Computed values

Crystal; Space group; observed; Functional; net spin moment [μ_B/atom]
SnRb2As2; Ibam; -; r2SCAN; 0.0
rutile chromium(IV) oxide; -; saturation moment per atom 0.69 μB (low-temperature saturation value); HSE06; 0.7
TaWS4; Pmma; -; r²SCAN+rVV10; 0.0
LaYNCl3; P21/m; -; HSE06; 0.0